We ran r²SCAN on rhombohedral copper oxyselenite (R3m, No. 160) and found that its cell volume per atom is 13 Å^3/atom.